DFT results

We ran PBEsol on Mg3RhPt2In3 [P-62m, No. 189] and found that its N(E) within ~0.2 eV of E_F is 0.495 states/eV per atom. We ran TM on the (10-10) Mg5Bi surface [R32, No. 155] (d_slab = 9.6 Å) (remark: doubtful: it includes the strain energy of another functional's geometry) and found that its specific surface energy is 0.77 J/m2. We ran PBEsol on Ag_Au in AuCu2 [I4/mmm, No. 139] (11.1% Ag doping) (remark: doubtful) and found that its N(E) within ~0.4 eV of E_F is 0.278 states/eV per atom. We ran HSE06 on As_Te (site 2 of 4) in ordered Cd0.8Zn0.2S0.2Te0.8 [Cm, No. 8] (1-in-12 replacement) and found that its theoretical largest E_g near the Fermi energy is 1.256 eV and its theoretical E_gap (HOMO-LUMO) is 0.000 eV. When Cd_Al (site 4 of 4) in Al7N2As5 [Cm, No. 8] (1-in-14 replacement) is calculated with PBEsol (remark: doubtful: it relaxed to a cell whose proportions differ from the given one's by over 8%), the total spin magnetic moment of the cell is 0.186 μ_B and the maximum local spin moment is 0.027 μ_B. When Pd9Te16N2 [C2/m] (close pair) is calculated with HISS (remark: doubtful: it includes the strain energy of another functional's geometry), the binding energy E_b of the defect pair (negative for attraction) is -0.692 eV. We ran r²SCAN+rVV10 on the (10-11) PbMn2Cl6 surface [P-31m, No. 162] (d_slab = 12.4 Å) and found that its theoretical band-gap energy is 2.83 eV. We ran LDA on KNaZnCdBiSb [Cm, No. 8] (remark: doubtful: it includes the strain energy of another functional's geometry) and found that its E_mix (ref. KNaCd2BiSb and KNaZn2BiSb, both P3m1) is 16.32 meV/atom. When the (110) Ti2PdCu2 surface [P4/nmm, No. 129] (d_slab = 6.7 Å) is calculated with HSE06, the theoretical band-gap energy is 0.00 eV. When Ca2Zn3Al [P63/mmc, No. 194] is calculated with r²SCAN+D4, the average volume per atom is 19.6 A^3/atom. We ran r2SCAN on the (010) HfTi2VO8 surface [Immm, No. 71] (d_slab = 9.8 Å) and found that its specific surface energy is 0.65 J/m2. When the (010) CuPS surface [Pnma, No. 62] (d_slab = 7.1 Å) is calculated with r²SCAN+rVV10, the E_vac − E_CBM is 5.30 eV. We ran r2SCAN on Fe substituting for Mn (site 1 of 2) in Mn3Rh2Se8 [C2/m] (1 in 6) (remark: not the ground state; doubtful: the average over energy may be far from the value at the Fermi level itself, and can even change the other way) and found that its N(E) within ~0.4 eV of E_F is 0.298 states/eV per atom and its spin polarization P close to the Fermi level is 34.00 %. We ran HSE06 on neutral V_Nb in NbRu3Ni2Al4 [Amm2, No. 38] (40-atom supercell, referenced to the pure elements) (remark: doubtful: it includes the strain energy of another functional's geometry) and found that its formation energy is 1.65 eV. We ran HSE06 on a (100) surface slab of TaCo2Ni (≈9 Å thick, Co → Ru substitution at the outermost Co sites) and found that its theoretical band-gap energy is 0.00 eV. When RbAgI2 [I-4m2] is calculated with HSE06, the length of lattice vector a is 4.578 angstrom, the c lattice constant is 15.33 angstrom, the D_calc is 4.620 g/cm^3, the mean nearest-neighbor separation is 3.119 angstrom and the minimum nearest-neighbour distance is 2.873 angstrom. We ran HISS on Cd2SnGeAs4 [I-42m] and found that its N(E) within ~0.4 eV of E_F is 0.054 states/eV per atom. We ran PBEsol on the (11-20) surface of ScInAl2N4 [P3m1] (5.0 Å film) and found that its specific surface energy is 1.67 J/m2. When CsCdTlCl6 [P312, No. 149] is calculated with MACE-MPA-0 (machine-learned potential), the wavenumber of the lowest-lying optical phonon at the Brillouin zone centre (negative if imaginary) is 27.54 cm^-1. When a neutral In vacancy in ScZnIn2 [Cmcm] (32-atom cell) is calculated with PBEsol, the N(E) within ~0.4 eV of E_F is 0.496 states/eV per atom. When Li_Hg in Mg3Cd2HgTe6 [P3m1, No. 156] (1-in-4 replacement) is calculated with DSH (remark: doubtful), the total spin magnetic moment of the cell is 0.000 μ_B and the maximum local spin moment is 0.000 μ_B. When a 2D sheet of ordered MoS1.5Se0.5 [Pmc21, No. 26] (2 monolayers) is calculated with rVV10, the cleaving energy is 0.49 J/m2. When the (110) Mn2FeAl3 surface [P4/mmm, No. 123] (d_slab = 4.0 Å) is calculated with PBEsol, the N(E) within ~0.2 eV of E_F is 0.741 states/eV per atom, the spin polarization P close to the Fermi level is -4.58 % and the maximum local spin moment is 2.914 μ_B. When Sb_Hg in ordered Cd0.25Hg0.25Zn0.5Te [P-4m2, No. 115] (1-in-4 replacement) is calculated with SCAN+rVV10 (remark: doubtful: it includes the strain energy of another functional's geometry), the energy of substitution is 2.11 eV. When Bi_Ge in Sc3GeS2 [P-3m1, No. 164] (1-in-4 replacement) is calculated with r2SCAN, the N(E) within ~0.4 eV of E_F is 0.398 states/eV per atom. When the (101) Hg2SiS4 surface [I-42m, No. 121] (d_slab = 10.1 Å) is calculated with LDA, the ionization energy is 6.26 eV. When V8Mo4Cr [C2/m, No. 12] is calculated with SevenNet-l3i5 (machine-learned potential) (remark: without LO-TO splitting), the top zone-centre optical mode is 235 cm^-1. We ran B1WC on ordered Sn0.25Ge0.75Se0.75Te0.25 [Cm, No. 8] (remark: doubtful: the cells may differ in a second way, such as a distortion that only some of them made, so their differences needn't come from the stated change) and found that its theoretical band-gap energy is 0.71 eV. When a (110) film of CrRuIrGa (about 10 Å thick, with V for the outermost Cr) is calculated with PBEsol, the mean nearest-neighbor separation is 2.502 angstrom, the thickness d from the bottommost to the topmost atom is 9.071 angstrom and the d_NN between a substituted site and the rest of the film is 2.479 angstrom. We ran PET-OMat-S (machine-learned potential) on the (11-20) Bi2AsS surface [R-3m, No. 166] (d_slab = 4.0 Å) and found that its specific surface energy is 0.21 J/m2. We ran r2SCAN on a (11-20) film of Pt2PdTe6 (about 10 Å thick ({10-10} on the underlying hexagonal axes), with S for the outermost Te) and found that its N(E) within ~0.2 eV of E_F is 0.522 states/eV per atom. When K8Na3Tl13 [R-3m, No. 166] is calculated with PET-OMat-S (machine-learned potential), the enthalpy of formation is -0.16 eV atom⁻¹.